First-principles data

Task: estimate the rev-vdW-DF2 result for Ni2 S1 Se1 [P4mm].
Answer: enthalpy of formation -0.3 eV per atom

Q: What does DFT-PBE give for Ba1 Cu1 O3 Sr1 [C2/m]?
A: The enthalpy of formation is -2.0 eV per atom.

Q: What does DFT (LDA) give for Re3Se4Cl [P-1] (remark: doubtful: it includes the strain energy of another functional's geometry)?
A: The enthalpy of formation is -0.5 eV per atom.

Q: What does DFT-PBEsol give for ellisite (Tl<sub>3</sub>AsS<sub>3</sub>)?
A: The enthalpy of formation is -0.3 eV per atom.

Task: estimate the PET-OMat-S (machine-learned potential) result for Pt2 Si3 [P6<sub>3</sub>/mmc].
Answer: enthalpy of formation -0.5 eV per atom

Task: estimate the DFT (LDA) result for Bi1 Na1 Te2 [R3m] (remark: doubtful: it includes the strain energy of another functional's geometry).
Answer: enthalpy of formation -0.3 eV per atom

Q: What does DFT-PBE give for Ca2 Mg1 Si2 Sr1 [P2<sub>1</sub>/c]?
A: The enthalpy of formation is -0.4 eV per atom.

Task: estimate the DFT (LDA) result for Hf1 Te4 V1 [P2/m] (remark: doubtful: it includes the strain energy of another functional's geometry).
Answer: enthalpy of formation -0.5 eV per atom

Q: What does MACE-MPA-0 (machine-learned potential) give for Zn8SeS6O [F-43m]?
A: The enthalpy of formation is -0.8 eV per atom.

Task: estimate the DFT-PBEsol result for As3 Co2 Ni2 P1 [Pmm2].
Answer: enthalpy of formation -0.4 eV per atom

Q: What does DFT-PBE give for CsLiBrCl [P4/nmm]?
A: The enthalpy of formation is -1.8 eV per atom.

Task: estimate the DFT (r2SCAN) result for Ca1 Ge1 [Cmcm].
Answer: enthalpy of formation -0.8 eV per atom